Calculated properties

Compound & Symmetry & System & Functional & Remark & Result \\
\hline
cubic LaScZn$_{4}$ & F-43m, cubic & neutral Zn antisite on the Sc site (Zn$_{Sc}$), 24-site supercell, all Δμ = 0 relative to the elemental phases & PET-OMat-S (machine-learned potential) & - & formation energy 0.66 eV \\
monoclinic Ga$_{3}$Al$_{2}$N$_{2}$P$_{3}$ & Cm, monoclinic & - & HISS & - & calculated band gap 1.25 eV \\
monoclinic Ag$_{2}$Cu$_{3}$Al & P2/m, monoclinic & (001)-oriented surface, film thickness 13.1 Å & HSE12 & - & density of states within about 0.2 eV of the Fermi level 0.215 states/eV per atom \\
tetragonal Mg$_{8}$Bi & I4/mmm, tetragonal & (100)-oriented surface, film thickness 4.9 Å & HSE06 & - & calculated band gap 0.00 eV \\
rhombohedral Ba$_{4}$La$_{3}$YTe$_{8}$ & R-3m, rhombohedral & Sr at the Ba position (Sr$_{Ba}$) (site 1 of 2), on 1 of 8 sublattice sites & HSE06 & - & substitution energy 0.44 eV \\
CdI2-type zirconium ditelluride & - & Sb at the Zr position (Sb$_{Zr}$), on 1 of 9 sublattice sites & rev-vdW-DF2 & - & density of states within about 0.4 eV of the Fermi level 0.333 states/eV per atom \\
TiTe & P4/nmm & sheet, 4 layers & HSE06+D3(BJ) & - & density of states within about 0.2 eV of the Fermi level 0.446 states/eV per atom \\
tetragonal MgNb$_{2}$Rh$_{3}$ & P4/mmm, tetragonal & - & PET-OMAD-S (machine-learned potential) & - & bulk modulus 168 GPa \\
hexagonal SrAu$_{2}$Ga & P6$_{3}$/mmc, hexagonal & (10-10)-oriented surface, film thickness 11.7 Å & PET-OMAD-S (machine-learned potential) & - & surface energy 0.99 J/m2 \\
stannite-type Cu$_{2}$HgSiTe$_{4}$ & - & C at the Si position (C$_{Si}$), on 1 of 4 sublattice sites & r²SCAN+rVV10 & - & substitution energy 3.43 eV \\
tetragonal Mg$_{3}$BN$_{3}$ (magnesium boron nitride) & P4/mmm, tetragonal & Fe at the B position (Fe$_{B}$), on 1 of 8 sublattice sites & r2SCAN & doubtful & substitution energy 3.51 eV \\
coesite (SiO2) & C2/c & Re substituting for Si (site 2 of 2), 1 in 8 & LDA & - & net spin moment of the cell 1.001 μB; largest spin moment on one atom 0.739 μB \\
tetragonal Mg$_{4}$NiCu & P4/mcc, tetragonal & - & HSE06 & - & density of states within about 0.4 eV of the Fermi level 0.308 states/eV per atom \\
orthorhombic MoMn$_{2}$B$_{4}$ & Immm, orthorhombic & - & PET-OMat-S (machine-learned potential) & - & formation energy -0.47 eV/atom \\
trigonal Ba$_{3}$Ti$_{2}$MnO$_{9}$ & P-3m1, trigonal & neutral Ti antisite on the Ba site (Ti$_{Ba}$) (site 1 of 2), 45-site supercell, all Δμ = 0 relative to the elemental phases & r2SCAN & doubtful: the cell's symmetry or starting geometry may have kept it from a lower structure & formation energy 4.21 eV \\
rhombohedral NiCuAl$_{3}$ & R3m, rhombohedral & (11-20)-oriented surface, film thickness 5.5 Å & mBEEF & - & calculated band gap 0.00 eV \\
trigonal BaIrGeO$_{6}$ & P312, trigonal & (11-20)-oriented surface, film thickness 5.1 Å & r2SCAN & not the ground state & surface energy 0.63 J/m2 \\
orthorhombic Fe$_{3}$PtPd$_{2}$ & Cmmm, orthorhombic & neutral Pd antisite on the Fe site (Pd$_{Fe}$) (next to 4 Fe, 6 Pd and 2 Pt), 36-site supercell, all Δμ = 0 relative to the elemental phases & SevenNet-l3i5 (machine-learned potential) & - & formation energy -0.17 eV \\
monoclinic BiTeS & C2/m, monoclinic & (001)-oriented surface, film thickness 5.6 Å & r2SCAN & doubtful: it includes the strain energy of another functional's geometry & surface energy 0.16 J/m2 \\
monoclinic Ga$_{6}$Al$_{2}$P$_{5}$As$_{3}$ & Pm, monoclinic & neutral Ga monovacancy (V$_{Ga}$) (site 3 of 6), 32-site supercell & r2SCAN & - & calculated widest gap near the Fermi level 0.987 eV; calculated gap between filled and empty levels 0.000 eV \\
hexagonal HfFe$_{6}$Sn$_{6}$ & P6/mmm, hexagonal & (10-11)-oriented surface, film thickness 8.1 Å & mBEEF & not the ground state; doubtful: it includes the strain energy of another functional's geometry & surface energy 1.05 J/m2 \\
Ca6MgGa & I4/mmm & neutral Mg vacancy, 32-atom cell & HSE06 & - & density of states within about 0.4 eV of the Fermi level 0.688 states/eV per atom \\
rhombohedral Ba$_{2}$Pd$_{6}$CuP & R-3m, rhombohedral & Ag at the Cu position (Ag$_{Cu}$), on 1 of 4 sublattice sites & r²SCAN+D3(BJ) & - & substitution energy 0.68 eV \\
cubic PdAgZn$_{2}$ & Fm-3m, cubic & - & HSE06 & - & calculated band gap 0.00 eV \\